{"compound": "C2I6Se", "space_group": "No. 11", "system": "at a pressure of 3 GPa", "method": "HSE06+D3(BJ)", "calculated minimum direct band gap [eV]": 0.559}
{"compound": "Co2Pt3Mo3", "space_group": "No. 25", "system": "shear strain of +4.5% between the [001] and [100] directions", "method": "BLYP", "net spin moment [μB per atom]": 0.4}